Calculated properties

amorphous WO3 with 4.1 OH per nm² (a model of tungsten's native oxide), carrying the product of MoO2(acac)2 → MoO2(acac)* + acac*, reaction MoO2(acac)* + H2 → MoHO2* + Hacac, 1.46 nm² surface unit cell, gas-phase pressure of 10 Pa / transition-state theory on optB88-vdW//r2SCAN+rVV10 (remark: not checked against measurements; a structure isn't fully relaxed; one patch of a glass that a learned potential made; the precursor's own reaction is doubtful) / Arrhenius activation energy of desorption of the gaseous product (250 °C): 0.62 eV / log10 of the rate constant of desorption of the gaseous product in s⁻¹ (250 °C): 12.3
bare molybdenum(110), reaction C8H17S* → C8H16 + SH* at a full inhibitor layer of 1-octanethiol (bound by OctSH → C8H17S* + ½ H2; 5.9 per nm²), surface cell area 1.54 nm² / transition-state theory on rev-vdW-DF2//r2SCAN+rVV10 (remark: r2SCAN+rVV10 missed its lab check on layers' densities and losses; with estimated vibrations) / Arrhenius activation energy of desorption of the gaseous product (250 °C): 0.60 eV / log10 of the rate constant of desorption of the gaseous product in s⁻¹ (250 °C): 12.5